Computed values

wurtzite AlN (space group P63mc), Hg on Al's site, charge 0, spin 1/2, about C3v symmetry, nucleus: Al with 4 N at 1.87 to 1.89 Å, 1.89 Å from the atom with the most spin, mean of 3 alike
functional: DFT-HSE06
remark: the isotropic part lacks core polarization
isotropic ²⁷Al hyperfine coupling a: -20.5 MHz
axial ²⁷Al hyperfine coupling b (A∥ = a + 2b): 0.64 MHz

α-Al2O3 (space group R-3c), Zr_Al–La_Al complex, charge 0, spin 1/2, about C3 symmetry, nucleus: Al with 6 O at 1.84 to 2.01 Å, 3.56 Å from the atom with the most spin, mean of 3 alike
functional: r2SCAN on HSE06 geometries
remark: the isotropic part lacks core polarization
isotropic ²⁷Al hyperfine coupling a: 3.21 MHz
axial ²⁷Al hyperfine coupling b (A∥ = a + 2b): 0.52 MHz